DFT results

## pyrochlore Lu2O7V2 in No. 227, temperature: 300
Boltzmann equation in the hybrid HSE06 results
mode-averaged phonon linewidth normalized by frequency at room temperature with the HSE06 hybrid functional: 18.0 %

## Ba2CuTeO6 in Cmc21, temperature: 300
Boltzmann equation in the hybrid HSE06 results
mode-averaged phonon linewidth normalized by frequency at room temperature with the HSE06 hybrid functional: 3.0 %
proportion of lattice thermal conductivity due to interband phonon tunnelling at room temperature (Boltzmann transport, HSE06): 16.02 %

## Ga4Ge4Ir4OsRuZn2 in No. 34, temperature: 300
Boltzmann equation in the hybrid HSE06 results
mode-averaged phonon linewidth normalized by frequency at room temperature with the HSE06 hybrid functional: 2.5 %
proportion of lattice thermal conductivity due to interband phonon tunnelling at room temperature (Boltzmann transport, HSE06): 23.64 %

## CuOTl in No. 119, temperature: 300
Boltzmann equation in the hybrid HSE06 results
mode-averaged phonon linewidth normalized by frequency at room temperature with the HSE06 hybrid functional: 20.6 %